Simulation summary

Mo6PtGa (space group Pm-3), neutral Ga vacancy, 32-atom cell, from the pure elements | SevenNet-0 (machine-learned potential) | formation energy 2.89 eV
Pb4CdTe5 (space group #12) | r2SCAN-L | hole mass (harmonic mean over directions) 0.242 m_e